Crystal  Symmetry  Method  ΔHf [eV atom⁻¹]
defect chalcopyrite HgIn2Te4  I-4  optB86b-vdW  -0.24